Calculated properties

Compound  Symmetry  System  Theory  Remark  Result
FeIr₄  R3̄m  -  PET-OMat-S (machine-learned potential)  -  Voigt–Reuss–Hill shear modulus 175.0 GPa; E_VRH 426.5 GPa; c11 523.8 GPa; c12 126.5 GPa; c13 108.7 GPa; c33 534.5 GPa
Ga2AlBSb4  P3m1  -  OFR2  -  density of states within about 0.2 eV of the Fermi energy 0.039 states/eV per atom
TiNbCAs  P-6m2  -  PET-OMat-S (machine-learned potential)  -  Voigt–Reuss–Hill shear modulus 111.2 GPa; E_VRH 277.0 GPa; c11 295.8 GPa; c12 102.3 GPa; c13 137.0 GPa; c33 289.9 GPa
GaCdInF₆  P312  -  DFT-PBEsol  -  bulk modulus 34 GPa
Li2MgGeSe2S2  C2  -  PET-OMat-S+D3(BJ) (machine-learned potential)  -  transverse wave speed c_T in a polycrystalline solid 2.230 km/s; θ_D from elastic constants 266.3 K
Ga₂ZnAgLa  I4̄m2  -  r2SCAN+D3(BJ)-ATM  -  atomic volume 20 Å³/atom
NiSc₂As  Amm2  -  r2SCAN-L  -  E_form -0.9 eV atom⁻¹
TiWRhAl3  Amm2  -  hybrid DFT (HSE06)  -  E_form -0.5 eV atom⁻¹
Pt₂ZrGe₃  Pm  -  HSE03  -  density of states within about 0.2 eV of the Fermi energy 0.443 states/eV per atom
MgY2Rh  P4/mmm  -  hybrid DFT (HSE06)  -  calculated electronic band gap 0.0 eV
AuKCsAs  Ama2  -  PET-MAD-S 1.6 (machine-learned potential)  -  E_form -0.6 eV atom⁻¹
GaPbTlH₆  P3m1  -  MGGAC  -  electron effective mass m* 0.49 m₀
Al₃N₂P  Imm2  -  DFT (r2SCAN)  without LO-TO splitting  highest optical phonon frequency at Γ 665 1/cm
VGeP  I4mm  -  SCAN  -  E_form -0.4 eV atom⁻¹
B₂AsSb  R3m  +3% uniaxial strain along [1-100]  DFT-PBEsol  -  lowest q = 0 optical phonon frequency ν_opt (minus sign if imaginary) 108.1 1/cm; isotropic average of the lattice thermal conductivity tensor at 300 K 242.0 W/m·K; lattice thermal conductivity perpendicular to the c axis at 300 K 276.9 W/m·K; c-axis κ_lat at 300 K 172.2 W/m·K; orientation-averaged phonon thermal conductivity at 300 K for isotopically pure material 299.4 W/m·K
CaHOF  R3m  +1.6% biaxial strain in the (0001) plane  DFT (r2SCAN)  -  cell length a 3.633 Å; unit cell dimension c 14.68 Å; density 2.259 g/cm^3; average distance from each atom to its closest neighbor 1.528 Å; shortest bond length from H to its first coordination sphere 0.969 Å; distance from H to its farthest first-shell neighbor 0.969 Å